First-principles data

Within transition-state theory on ωB97M-V//PBE0-D3(BJ), the gas-phase reaction Rh(iPr-amd)(CO)2 + H2 → RhH(CO)2 + HiPr-amd (iPr-amd: N,N'-diisopropylacetamidinato) (remark: not checked against measurements; the saddle lies below the separated products; unsure, as CCSD(T) disagrees; oxidative addition wasn't searched) is found to have a lg(k′/s⁻¹) at 400 °C and 100 Pa coreactant partial pressure, pseudo-first-order of -2.8.